DFT results

Q: What does r²SCAN+rVV10 give for the (001) surface of HfTe3 (P21/m)?
A: The surface energy is 0.20 J/m2.

Task: estimate the r²SCAN result for Hf₃FeSi₃ (C2/m).
Answer: shear modulus 103 GPa and Young's modulus 252 GPa